Simulation summary

PBEsol gives Co2Cu2Al (No. 139) a cell volume per atom of 11.1 Å^3/atom. PET-OMat-S (machine-learned potential) predicts that Ni3InSn2 (No. 65) has a cell volume per atom of 17.5 Å^3/atom. r2SCAN predicts that FeCo2Pt6Ni3 (No. 12) has a cell volume per atom of 13.4 Å^3/atom. r2SCAN gives ordered In0.5Ga0.5Sb (No. 8) a cell volume per atom of 32.0 Å^3/atom. r2SCAN gives ZrTaVSi6 (No. 3) a cell volume per atom of 14.5 Å^3/atom. r2SCAN gives ScNaSe2 (R3m) a cell volume per atom of 25.6 Å^3/atom. HSE06 predicts that Re3Si4 (No. 139) has a cell volume per atom of 12.9 Å^3/atom. r2SCAN gives BaZnS2 (No. 166) a cell volume per atom of 36.9 Å^3/atom. PBEsol predicts that AuCu4Sn (No. 216) has a cell volume per atom of 13.9 Å^3/atom. r²SCAN+D3(BJ) gives MgGeP2O8 (No. 12) (uniaxial strain ∥ [001]: -1%) a cell volume per atom of 10.2 Å^3/atom. SCAN+rVV10 predicts that ScGaS3 (No. 11) has a cell volume per atom of 22.6 Å^3/atom. WC predicts that Mg2Cd2SeS3 (No. 1) has a cell volume per atom of 23.4 Å^3/atom. r²SCAN+rVV10 predicts that BaPb2I6 (No. 166) has a cell volume per atom of 45.2 Å^3/atom. r2SCAN predicts that RbOsF6 (R-3m) has a cell volume per atom of 16.5 Å^3/atom. HSE06 gives Cs2SrSn2SeS3 (No. 8) a cell volume per atom of 33.7 Å^3/atom. SG4 predicts that MgRuGa (Pmmm) (+2.4% biaxial strain in the (100) plane) has a cell volume per atom of 18.4 Å^3/atom.